the gas-phase dissociative ionization e⁻ + Si3H8 → Si2H5⁺ + SiH3 + 2 e⁻ / PBE0-D3(BJ)//ωB97X-D3(BJ) (remark: not checked against measurements) / thermochemical reaction threshold ΔE(0 K): 10.85 eV
free-standing (101) slab of polar orthorhombic (Pca21) Hf0.5Zr0.5O2 with 6 cation layers, Ps along c, interleaved Hf and Zr atomic layers, each surface carrying 3 H2O and the positive one donating 1 H⁺ to the negative one, counts per 37 Å² cell / r2SCAN+rVV10 (remark: not checked against measurements; sensitive to the arrangement of H; the k-mesh can miss a band edge) / EA (bulk band edge, positive polar face): 2.30 eV / bulk-based EA of the negatively polarized surface: 1.04 eV
benzaldehyde adsorbed on Si(100)-(2×1), with one Cl on each dimer atom, coverage 0.85 per nm², intact / r2SCAN+rVV10 (remark: at best metastable, as a reacted form is lower in r2SCAN+rVV10) / q_ads (Bader, net): 0.02 e / VL shift upon adsorption: -0.17 eV
acetone adsorbed on Ru(0001), with a quarter layer of O in hcp hollows (2×2), coverage 0.99 per nm², intact / r2SCAN+rVV10 (remark: not checked against measurements) / adsorption energy (negative if bound): -1.26 eV
(110)-oriented bcc W surface annealed after dosing with 4.4 O atoms per nm² at random positions, mean value from 2 model surfaces, 114 Å² per periodic surface cell / r2SCAN + Boltzmann transport (remark: this method missed its lab check) / diffuse scattering fraction 1 - p (0 for specular scattering): 0.563 / Δρ·d per surface, thick-film limit, averaged over current directions: 8.18 μΩ cm nm / (ρ_film − ρ0)·t/2 for a thick film with two identical surfaces, j ∥ [001]: 10.25 μΩ cm nm / (ρ_film − ρ0)·t/2 for a thick film with two identical surfaces, j ∥ [1-10]: 6.12 μΩ cm nm
amorphous InGaZnO4 with a low mass density of 4.75 g cm⁻³, Ga atom (bonded to 4 O at 1.81 to 1.90 Å), sample 4, generated by quenching, no defect introduced / HSE06 on r2SCAN geometries (remark: such values missed their lab check; a learned potential made the glass) / ⁷¹Ga QCC (C_Q): 16.3 MHz
scission of Ti(CH3)* into Ti(CH2)* and H* on γ-TiAl(110) terminated by Al / r2SCAN+rVV10//rev-vdW-DF2 (remark: this method puts whole depositions too far uphill; the energy of spin polarization is rev-vdW-DF2's; the slab's lower magnetic state isn't used) / reaction energy for separately adsorbed reactants and products: -0.27 eV
RhIn3 (P4_2/mnm, tetragonal), crystal structure from r2SCAN / PBEsol + Boltzmann transport with a constant mean free path (remark: not checked against measurements) / orbital magnetoresistance with the field perpendicular to the current (three-axis average, field × mean free path = 100 T nm): 2.4 % / orbital magnetoresistance with the field perpendicular to the current (three-axis average, field × mean free path = 1000 T nm): 81 % / longitudinal orbital MR ratio [ρ(B) − ρ(0)]/ρ(0) at Bℓ = 100 T nm, three-axis mean: 1.6 % / longitudinal orbital MR ratio [ρ(B) − ρ(0)]/ρ(0) at Bℓ = 1000 T nm, three-axis mean: 39 %
zinc-blende cadmium(II) sulfide, F_S, using elemental reference phases for the atomic chemical potentials / DFT-HSE06 (remark: not checked against measurements) / defect formation energy at mid-gap: -1.76 eV / lowest-formation-energy charge state at midgap: 1 e / E_f(q = +1, EF = E_VBM): -2.81 eV
SiO2 on Si0.75Ge0.25(110) coherently strained to Si, Si dangling bond (backed by three Si, a centre of the Pb family) near the interface, at a depth of 1.0 Å in the Si0.75Ge0.25 from interface 1 / HISS (remark: one site in one model; one charge is only metastable; the same calculation in HSE06 failed its lab check on Si and SiC) / Fermi level position above the Si0.75Ge0.25 VBM where the stable charge state changes between +1 and 0: -0.10 eV
SiO2 film on the Si(001) substrate, O atom (bonded to 1 Si at 1.55 Å; 2.9 Å from the defect's centre; 3.7 Å into the amorphous SiO2 from the interface) at a Si dangling bond (backed by three O) with added O (charge -1; 3.0 Å into the amorphous SiO2 from the interface) in a stack / r2SCAN ΔSCF on HSE06 geometries (remark: atoms' shifts narrowly missed their lab check; one small model of the interface; a bond of the stack has broken) / ΔBE (O 1s, same atom, with defect minus without): -4.08 eV
homogeneous gas reaction GaF3 + SiH2 → Ga(SiH2F)F2 (bond insertion) / collision theory for hard spheres 5 Å across (remark: not checked against measurements; no saddle was found, and the real rate may be far lower; may be far slower at low pressure) / upper limit to log₁₀ k at 100 °C (high-pressure limit, k in cm³ molecule⁻¹ s⁻¹): -9.3 / upper limit to log₁₀ k at 200 °C (high-pressure limit, k in cm³ molecule⁻¹ s⁻¹): -9.3 / upper limit to log₁₀ k at 300 °C (high-pressure limit, k in cm³ molecule⁻¹ s⁻¹): -9.3 / upper limit to log₁₀ k at 400 °C (high-pressure limit, k in cm³ molecule⁻¹ s⁻¹): -9.2
gas-phase reaction Fe(CO)4(NCMe) → Fe(CO)3(NCMe) + CO, NCMe: acetonitrile / a collision-limit estimate on ωB97M-V//PBE0-D3(BJ) (remark: not checked against measurements; unsure, as CCSD(T) disagrees; a ground state's spin is unsure) / upper limit of log10 k∞ (k∞ in s⁻¹) at 200 °C: 9.4 / upper limit of log10 k∞ (k∞ in s⁻¹) at 300 °C: 11.2 / upper limit of log10 k∞ (k∞ in s⁻¹) at 400 °C: 12.5
the gas-phase ligand exchange GeCl4 + SiH3N(CH3)2 → GeCl3N(CH3)2 + SiH3Cl / transition-state theory with Eckart tunneling on ωB97M-V//ωB97X-D3(BJ) (remark: not checked against measurements; part of the path wasn't followed, so the barrier may be higher) / log10 per-collision reaction probability (HPL, 100 °C): -14.3 / log10 per-collision reaction probability (HPL, 200 °C): -12.6 / log10 per-collision reaction probability (HPL, 300 °C): -11.6 / log10 per-collision reaction probability (HPL, 400 °C): -10.8
CH2CH on Ir(111) with 7.8 preadsorbed CH per nm², surface cell area 1.03 nm² / optB88-vdW//rev-vdW-DF2 (remark: the same calculation in rev-vdW-DF2 missed its lab check on clean surfaces; an adsorbed state may be short-lived) / change in adsorption energy relative to the clean surface (positive = weaker binding): 0.43 eV
reaction Ta(N(CH3)2)3(NH2)* → Ta(N(CH3)2)3(NH)* + H* on N-terminated ε-TaN(10-11) / optB88-vdW//rev-vdW-DF2 (remark: the same calculation in rev-vdW-DF2 missed its lab check) / activation barrier relative to the adsorbed reactant: 0.89 eV
4H-SiC (P63mc), Y on Si's site, 4H polytype, quasi-cubic (k) Si site, charge -1, no free-carrier scattering, 1e20 defects/cm³, averaged over directions / HSE06 (partly with r2SCAN force constants) + T-matrix and Boltzmann transport (remark: the same calculation in r2SCAN missed its lab check on dopants that give free carriers; the defect's scattering is probably a little low; from a small supercell, whose images affect the defect strongly) / lattice thermal conductivity reduction at 300 K: 65 % / 1/κ_defective − 1/κ_pristine at 300 K: 4.0 m K/kW
gas-phase dissociation SiMe3(O2CH)⁺ → SiMe3⁺ + O2CH / ωB97M-V//ωB97X-D3(BJ) (remark: not checked against measurements) / E_diss at 0 K: 2.22 eV
amorphous Al2O3 between Ru(0001) electrodes, O atom (bonded to 2 Al at 1.76 to 1.79 Å and 1 Ru at 2.12 Å; 2.2 Å into the amorphous Al2O3 from the electrode's outer plane) in a stack / DFT-r2SCAN (remark: one small model of the interface; the stack has a lower, rebuilt form) / ground-state Bader charge of O: -1.55 e / number of electrons gained by the core-ionized atom in bands within ~1 eV of EF: -0.02
isolated neutral Br–Hg diatomic system, lowest potential curve found, separated-atom asymptote set to zero / scalar-relativistic ωB97M-V (remark: not checked against measurements) / V(r = 0.8 Å): 622.2 eV / V(r = 0.9 Å): 382.9 eV / V(r = 1 Å): 238.1 eV / V(r = 1.1 Å): 150.3 eV / V(r = 1.2 Å): 96.41 eV / V(r = 1.3 Å): 62.50 eV
one Zr atom on a free-standing pristine NbS2 monolayer with the trigonal prismatic 1H structure / RPBE on rev-vdW-DF2 geometries (remark: not checked against measurements) / trans-sheet penetration energy barrier measured from the as-landed position: 3.38 eV
wurtzite ZnO (P63mc), Cu on Zn's site next to a vacancy of O, charge +1, atom: O with 1 Cu at 1.88 Å and 3 Zn at 1.93 to 1.98 Å, 1.9 Å from the defect / HSE06 ΔSCF on r2SCAN geometries (remark: such values missed their lab check) / binding-energy shift of the O 1s photoemission peak from its position in the defect-free material: 0.11 eV
cubic cadmium(II) telluride, Pt_Cd / r2SCAN+rVV10 with HSE06 band edges / ZPL (h⁺ capture at q = -1): 1.06 eV / reorganization energy for hole capture by the q = -1 defect: 0.20 eV / average phonon energy ⟨ħω⟩ for hole trapping at a defect of charge -1: 11 meV / Huang–Rhys factor S (lower bound, hole capture, q = -1): 17.7 / classical activation barrier to radiationless hole capture at a centre of charge -1: 0.91 eV / emission FWHM at 300 K for hole capture in charge state -1: 0.24 eV
VF4 (vanadium(IV) fluoride) (P2_1/c, monoclinic) / rev-vdW-DF2 (remark: not checked against measurements; has imaginary modes; open d shells are described poorly without a U) / ΔHf: -2.88 eV per atom [expt.: formation enthalpy = -1344 kJ/mol (298 K)]
cubic boron nitride, Ru_B, [defect] = 1×10²⁰ cm⁻³, q = +1, ignoring scattering from mobile carriers / HSE06 (partly with r2SCAN force constants) + T-matrix and Boltzmann transport (remark: the same calculation in r2SCAN missed its lab check on dopants that give free carriers; the defect's scattering is probably a little low; from a small supercell, whose images affect the defect strongly) / average inverse phonon lifetime due to defects at 3 THz: 3.1 ns⁻¹ / average inverse phonon lifetime due to defects at 4 THz: 31 ns⁻¹ / average inverse phonon lifetime due to defects at 6 THz: 250 ns⁻¹ / average inverse phonon lifetime due to defects at 8 THz: 55 ns⁻¹ / average inverse phonon lifetime due to defects at 12 THz: 54 ns⁻¹ / average inverse phonon lifetime due to defects at 16 THz: 93 ns⁻¹
GaN (gallium(III) nitride) (P6_3mc, hexagonal), wurtzite phase, tensile loading along [2-1-10] at a fixed pressure of −2 GPa, remaining stresses relaxed, stress and strain measured from the hydrostatically loaded crystal / DFT-PBEsol / true axial stress σt under 15% tensile strain: 30.0 GPa / true axial stress σt under 17.5% tensile strain: 32.5 GPa / true axial stress σt under 20% tensile strain: 34.3 GPa / true axial stress σt under 22.5% tensile strain: 35.6 GPa / true axial stress σt under 25% tensile strain: 36.1 GPa / true axial stress σt under 26.4% tensile strain: 36.0 GPa
beta-Ga2O3 (C2/m), vacancy of O next to interstitial H, on the O site with 4 Ga neighbours at a mean 2.01 Å, net spin 0 μB at charge +3 and 1 μB at charge +2, in a metastable form at charge +2 / HISS (remark: one charge is never the lowest (negative U); the pair isn't bound at some charges) / configuration coordinate displacement ΔQ for the +3/+2 transition: 3.64 amu^½ Å / largest single-atom relaxation between charge states +3 and +2: 0.44 angstrom
Co native oxide surface model: wurtzite CoO(0001), 5.7 OH/nm², all bridging, reaction [C2H3O2]* + MoCl5 → Cl* + [C2H3O2]MoCl4* at a full inhibitor layer of acetic acid (bound by AcOH + OH* → C2H3O2* + H2O; 5.7 per nm²), less one molecule per cell,, 1.40 nm² supercell / rev-vdW-DF2//r2SCAN+rVV10 (remark: not checked against measurements; other bonds change too; this method nearly closes the oxide's gap) / ΔE, separated reactants → adsorbed products: -0.71 eV
bare Mo(110), reaction [C4H9S]* + MoCl5 → Cl* + [C4H9S]MoCl4* at a full inhibitor layer of butanethiol (bound by BuSH → C4H9S* + ½ H2; 5.9 per nm²), less one molecule per cell,, 1.54 nm² cell, gas at 10 Pa / transition-state theory on r2SCAN+rVV10 (remark: not checked against measurements; from a constrained structure, not a true saddle; other bonds change too; the top may be a constrained point on the way into the layer; with estimated vibrations) / log10(k_−1/s⁻¹) for the reverse step at 400 °C: -6.7
HF-induced Si–N bond breaking in water at the Si(NH2)-NH vertex of a Si4(NH)6 cage that represents silicon nitride and carries H at its remaining vertices, adduct-free direct pathway, 1 M etchant, 3 added explicit waters / ωB97M-V/SMD//B3LYP-D4 (remark: this method missed its lab check) / ΔG(separated reactants → reactant complex) at 25 °C: 5.0 kJ mol⁻¹ / transition-state free energy relative to infinitely separated reactants at 25 °C (Si–F bond forms as Si–N bond breaks): 9.5 kJ mol⁻¹ / Gibbs energy ΔG of the post-reactive complex relative to the reactants at infinite separation (25 °C): -106.6 kJ mol⁻¹
gas-phase negative ion formation via e⁻ + CH2Cl2 → CH2Cl⁻ + Cl / PBE0-D3(BJ)//ωB97X-D3(BJ) (remark: not checked against measurements) / thermochemical reaction threshold ΔE(0 K): 2.82 eV
isolated neutral Li–Cu diatomic system, lowest state found, a positive value means Cu is the positive end of the dipole / scalar-relativistic r2SCAN / μ(R = 0.07 Å): -0.26 D / μ(R = 0.1 Å): -0.28 D / μ(R = 0.125 Å): -0.23 D / μ(R = 0.15 Å): -0.17 D / μ(R = 0.2 Å): -0.16 D / μ(R = 0.25 Å): -0.24 D